Simulation summary

compound & symmetry & case & functional & electronic density of states near the Fermi level (within about 0.4 eV) [states/eV per atom] \\
\hline
Mg6AlO8 & No. 225 & V(O)^0 center (5-fold site), 60 atoms per supercell & hybrid DFT (HSE06) & 0.355 \\